According to DFT-PBE, Ag3Cu9Sn4 in Pm (under uniaxial strain of +4.5% in the [001] direction) has a distance from Sn to its farthest first-shell neighbor of 3.199 angstrom and a mean strain normal to the load axis of -1.490 %.

According to PET-MAD-S 1.6 (machine-learned potential), tetragonal barium titanium oxide in P4mm (-3.6% biaxial (001) strain at constant perpendicular cell length) has a strain energy E_s of 45.54 meV/atom and a mean in-plane normal stress in the tension-positive convention of -17.30 GPa.

According to DFT-PBE, ScIn2GaO6 in R3 has an elastic constant C33 of 227.5 GPa, an elastic constant C44 of 62.19 GPa, a VRH Poisson's ratio of 0.323, an isotropic aggregate V_P of 6.470 km s⁻¹, a polycrystalline shear wave velocity of 3.311 km s⁻¹ and a Debye temperature derived from elastic moduli of 480.5 K.

At the MACE-MPA-0 (machine-learned potential) level, Cd2PdIn in F-43m shows a V/N of 19.9 Å^3/atom.

According to DFT-PBEsol, SrZrPd4Ga4 in P4mm has a N(E) within ~0.2 eV of E_F of 0.583 states/eV per atom.

At the Stillinger-Weber (force field) level, Cd4SSe2Te in P3m1 (remark: without LO-TO splitting) shows a top zone-centre optical mode of 351 cm⁻¹.

At the DFT-PBEsol level, SrSbP in P4/nmm (remark: doubtful: the k-mesh, or the interpolation on it, may be too coarse) shows a N(E) within ~0.2 eV of E_F of 0.092 states/eV per atom.

At the DFT-PBE level, Pt2Al3 in P-3m1 shows a lowest ω_opt(Γ) (< 0 if imaginary) of 103.9 cm⁻¹.